- cubic N1 V3 Zn2 in P4₁32: r²SCAN shear modulus 136 GPa, Young's modulus 336 GPa
- orthorhombic Ag6 Al6 Ca1 in Immm: r²SCAN shear modulus 40 GPa, Young's modulus 105 GPa
- tetragonal As1 Cu1 Ga2 Te2 in I4̄m2: r²SCAN shear modulus 33 GPa, Young's modulus 83 GPa
- MgNi4O5(O2)2 in P2/c: r²SCAN+U shear modulus 27 GPa, Young's modulus 72 GPa
- Tm₃Sc₂Al₃O₁₂ garnet: r²SCAN shear modulus 94 GPa, Young's modulus 240 GPa
- trigonal Br6 Hf1 Ni1 in P3̄1c: r²SCAN+U shear modulus 7 GPa, Young's modulus 18 GPa
- rhombohedral Pd4 Sc3 in R3̄: r²SCAN shear modulus 28 GPa, Young's modulus 78 GPa
- Sc3CuSi2 in Pnma: r²SCAN+rVV10 shear modulus 63 GPa, Young's modulus 155 GPa
- BaZnTe2O7 in Ama2: r²SCAN shear modulus 43 GPa, Young's modulus 112 GPa
- half-Heusler MnPtSn: r²SCAN shear modulus 31 GPa, Young's modulus 86 GPa
- BaSrZnP2 in Cmc21: r²SCAN+rVV10 shear modulus 29 GPa, Young's modulus 72 GPa
- La4Te3S in Pm-3m: r²SCAN+rVV10 shear modulus 27 GPa, Young's modulus 72 GPa
- orthorhombic Al4 Na1 Zn2 in Cmmm: r²SCAN shear modulus 30 GPa, Young's modulus 77 GPa
- tetragonal Sb1 Ta1 Zr1 in I4/mmm: r²SCAN shear modulus 47 GPa, Young's modulus 128 GPa
- orthorhombic Al1 Ge3 Y2 in Pnma: r²SCAN shear modulus 43 GPa, Young's modulus 110 GPa
- rhombohedral Ga3 Ni4 Sc2 in R3̄m: r²SCAN shear modulus 45 GPa, Young's modulus 120 GPa
- A7 phosphorus in R3̄m: r²SCAN+rVV10 shear modulus 66 GPa, Young's modulus 149 GPa; vs observed: P (white, I-43m): shear modulus = 1.77 GPa, Young's modulus = 4.61 GPa
- trigonal In1 Sb1 Sn1 in P3m1: r²SCAN+rVV10 shear modulus 24 GPa, Young's modulus 61 GPa
- triclinic Cu1 Er2 Ge4 O12 in P1̄: r²SCAN shear modulus 46 GPa, Young's modulus 120 GPa
- monoclinic scandium oxyorthosilicate in C2/c: r²SCAN shear modulus 77 GPa, Young's modulus 200 GPa
- cubic Hf6 N8 Sc1 in Fm3̄m: r²SCAN shear modulus 186 GPa, Young's modulus 449 GPa
- tetragonal Ce1 Os2 Si2 in I4/mmm: GGA-PBEsol shear modulus 86 GPa, Young's modulus 224 GPa
- rock-salt protactinium monocarbide: GGA-PBEsol shear modulus 82 GPa, Young's modulus 215 GPa
- rhombohedral Hf5 N5 Sc1 in R3m: r²SCAN shear modulus 162 GPa, Young's modulus 396 GPa
- monoclinic As4 Ca5 P4 in C2/m: r²SCAN+rVV10 shear modulus 39 GPa, Young's modulus 94 GPa
- monoclinic Co3 O6 Pd1 in P2/m: r²SCAN shear modulus 97 GPa, Young's modulus 255 GPa
- wurtzite zinc selenide: r²SCAN+rVV10 shear modulus 29 GPa, Young's modulus 77 GPa; vs observed: ZnSe (F-43m): shear modulus = 28.5 GPa (polycrystal); ZnSe (zincblende, F-43m): Young's modulus = 67 GPa
- monoclinic C1 N3 Ti6 in P2₁/m: r²SCAN shear modulus 121 GPa, Young's modulus 306 GPa
- rhombohedral Al1 Ta8 in R3̄: r²SCAN+D4 shear modulus 54 GPa, Young's modulus 147 GPa
- 1T-titanium disulfide: r²SCAN+rVV10 shear modulus 31 GPa, Young's modulus 74 GPa
- monoclinic Ca1 O6 V4 in C2/c: r²SCAN+U shear modulus 96 GPa, Young's modulus 244 GPa
- Cu3Ga in I4/mmm: r²SCAN shear modulus 41 GPa, Young's modulus 113 GPa